Simulation summary

LaRh₂Ga₂ (space group P4/nmm) by DFT (PBEsol) -> bulk modulus 129 GPa
CaVAsO₆ (space group P312) by PET-MAD-S 1.6 (machine-learned potential) -> bulk modulus 123 GPa
IrCo4Al5 (space group P4/mmm) by PET-OMat-S (machine-learned potential) -> bulk modulus 184 GPa
Fe₅PtNi₂ (space group I4/mmm) by PET-OMat-S (machine-learned potential) -> bulk modulus 154 GPa